First-principles data

HCl on Si-terminated NiSi2(111) with 8.7 Cl atoms per nm² preadsorbed, 1.15 nm² surface supercell | rev-vdW-DF2 (remark: the surface itself rearranges) | Cl-H bond length within the adsorbate: 1.29 Å